According to optB88-vdW//rev-vdW-DF2, the decomposition of surface-bound NH3 to surface-bound NH2 and H on Mo(110) with 7.1 coadsorbed F atoms per nm² (1.12 nm² of surface per periodic cell) (remark: the same calculation in rev-vdW-DF2 missed its lab check on clean surfaces' barriers; the barrier may be too high, as the path starts above the reactants' lowest state; the layer rearranges into a higher form than its reference, and a lower one may exist; any barrier to entering the layer is left out) has an energy of the activated complex relative to the reactant in the gas phase of -0.03 eV.
According to r2SCAN + T-matrix and Boltzmann transport, nitrogen vacancies in wurtzite aluminum nitride (space group P6_3mc) (defect charge +3, conc. 1E20 cm-3, w/o free-carrier scattering, directional avg.) (remark: this method missed its lab check on dopants that give free carriers; the defect's scattering is probably a little low; a lower structure may have been missed; this charge state may not be the stable one) has a κ_lat at 300 K with boundary scattering (L = 20 nm) of 25.0 W m⁻¹ K⁻¹, a κ_lat at 300 K with boundary scattering (L = 100 nm) of 48.3 W m⁻¹ K⁻¹ and a κ_lat at 300 K with boundary scattering (L = 1000 nm) of 82.4 W m⁻¹ K⁻¹.
According to r²SCAN, an In atom (bonded to 5 O; 2.62 Å from the defect) at an O vacancy (charge +2; the missing O was bonded to 3 In and 2 Zn; nearest metals Zn at 2.2 Å, In at 2.4 Å, In at 2.4 Å, Zn at 2.4 Å and In at 2.6 Å) in a-InZnO (In:Zn = 1:2) (remark: such values missed their lab check, which had only other elements; a learned potential made the glass) has a quadrupole coupling constant C_Q of ¹¹⁵In of 215 MHz and an asymmetry ηQ of the quadrupole coupling tensor of 0.74.
At the r2SCAN+rVV10 level, polar orthorhombic (Pca21) HfO2 (stress-free, single domain, axis 1 the long one and 3 along the polarization as counted from fluorite) (remark: not checked against measurements) shows an elastic stiffness constant C11 of 414 GPa, an elastic stiffness constant C22 of 420 GPa, an elastic stiffness constant C33 of 408 GPa, an elastic stiffness constant C23 of 135 GPa, an elastic stiffness constant C13 of 121 GPa and an elastic stiffness constant C12 of 160 GPa.
According to PBEsol ΔSCF on r2SCAN+rVV10 geometries, a surface O atom (bonded to Ga and In, and to Ti of the adsorbate; 0.4 Å below the adsorbate-free surface's top heavy atom) beside the adsorbed product of the step O-H* + Ti(NMe2)4 → O-Ti(NMe2)3* + HNMe2 on amorphous InGaZnO4 bearing 6.9 OH groups per square nanometer (0.86 nm⁻² coverage) (remark: its lab check passed, but had no case like this; one small patch, and a learned potential made the glass; the surface is metastable, as it has a lower form; the product may have lower forms) has an O 1s BE (vs. E_vac of the adsorbate-free surface, one-point calibration to experiment) of 534.94 eV and a ΔEB(O 1s) relative to the substrate line of 0.30 eV.
At the r2SCAN+rVV10 level, a slab model of the orthorhombic Pca21 ZrO2 (111) surface (free-standing, 5 cation layers) (P along c, adsorption of 1 OH⁻ on the P+ surface and 1 H⁺ on the P− surface per 46 Å²) (remark: not checked against measurements) shows an average bond length of OH coordinated to 2 cations on the negatively polarized surface of 2.22 Å and a mean net charge from Bader analysis of OH with 2 cation neighbours on the polarisation's negative face of -0.71 e.
At the HISS level, an N dangling bond (backed by two Si) with added H near the interface of SiO2 on Si3N4 (model 2) (depth in a-Si3N4 = 0.9 Å, relative to interface 2) (remark: one site in one model; shallow levels aren't counted; a lower structure may be missing) shows a stable charge q between the valence and conduction band edges of a-Si3N4 of 0.00 e.
According to r2SCAN with semicore states, an O atom (bonded to 2 In and 2 Zn at 1.92 to 2.18 Å) (the lower in coupling of 2 such) in amorphous In-Zn oxide (In:Zn = 1:3) (defect-free, quenched sample 1) (remark: such values missed their lab check; a learned potential made the glass; the sign means little, as η is near 1) has a ¹⁷O quadrupole coupling C_Q (eQV_zz/h) of 0.98 MHz.
According to binary-encounter-Bethe (BEB) theory on Hartree-Fock orbitals with an ωB97M-V threshold, gaseous SrS (name: strontium monosulfide) (remark: not checked against measurements) has an electron-impact TICS at 50 eV of 14.0 Å², an electron-impact TICS at 70 eV of 12.7 Å², an electron-impact TICS at 100 eV of 10.9 Å², an electron-impact TICS at 200 eV of 7.36 Å², an electron-impact TICS at 500 eV of 3.82 Å² and an electron-impact TICS at 1000 eV of 2.20 Å².
According to harmonic transition-state theory on RPBE//rev-vdW-DF2, the reaction Ru(EtCp)(dmpd)* → Ru(cyclo[C(CHCH3)CHCHCHCH])(dmpd)* + H* on Ru(0001) precovered with 1.3 dmpd per nm² (1.59 nm² cell, dmpd: 2,4-dimethylpentadienyl) (remark: any barrier to entering the layer is left out; may be too fast, as any rise to the separated fragments isn't counted) has a log10 of the reactive sticking coefficient at 300 °C, neglecting site blocking by the layer of -21.6.
According to ωB97M-V//ωB97X-D3(BJ), gaseous SnS (name: tin monosulfide) has a proportion of Sn 5p character in the extra electron's orbital in the optimised anion structure of 78 %, a proportion of S 3p character in the extra electron's orbital in the optimised anion structure of 19 % and an excess-electron orbital RMS radius (optimised anion) of 2.3 Å.
At the DD-PBE0 on HSE06 geometries level, a Mg–vacancy defect pair (Mg_Si–v_O) in low quartz (silicon dioxide) (charge +1, spin 1/2, about C1 symmetry, nucleus: Si with 4 O at 1.59 to 1.67 Å, 1.67 Å from the atom with the most spin) (remark: HSE06, which gave the structure, may spread the hole too far; the isotropic part lacks core polarization) shows an isotropic part of the ²⁹Si hyperfine tensor of 34.9 MHz and an anisotropic ²⁹Si hyperfine constant b (A∥ = a + 2b) of -0.81 MHz.